the product complex of the gas-phase protolysis WH2Cp2 + N2H4 → WH2(NH2NH)Cp + CpH, singlet by ωB97X-D3(BJ) => r(H–C) for the bond made in the reaction 1.11 Å, H-C MBO (bond formed on reaction) 0.93
aqueous cleavage of the Si-Si bond of SiH2(OH)-SiH2PH2 (a cluster model of phosphorus-doped silicon) by HF, 3 further explicit waters, etchant at 1 mol/L, associative path by ωB97M-V/SMD//B3LYP-D4 (remark: this method missed its lab check) => ΔE‡_elec(gas) contribution to ΔG‡ (25 °C) 44.0 kJ/mol, solvation part of ΔG_act (continuum model, T = 25 °C) -16.6 kJ/mol, contribution of the zero-point energy change to the free energy of activation at 25 °C 7.2 kJ/mol, thermal correction to ΔH‡ at 25 °C (ZPE not included) -0.4 kJ/mol, entropic barrier −TΔS‡ at 25 °C 48.9 kJ/mol
(0001) surface of β-Si3N4 covered by 6.0 NH2 and 6.0 NH per nm², reaction N-H* + Si2Cl6 → N-Si(SiCl3)Cl2* + HCl (first ligand exchange; SiCl3 = trichlorosilyl), 1.50 nm² cell by ωB97M-V//r²SCAN+rVV10 with a CCSD(T) cluster correction (remark: r2SCAN+rVV10 missed its lab check on barriers; other bonds change too) => reverse reaction barrier relative to the adsorbed product state 1.00 eV, ΔE‡_overall, largest rise from any state to a subsequent one, desorption step included 0.72 eV
the reaction 3 Mo(CO)6(g) + SiH3CH3(g) → Mo3Si(s) + 18 CO(g) + H2(g) + CH4(g) by CCSD(T) with measured sublimation enthalpies and rev-vdW-DF2's formation energy of the solid => reaction enthalpy ΔH at T = 298 K 6.00 eV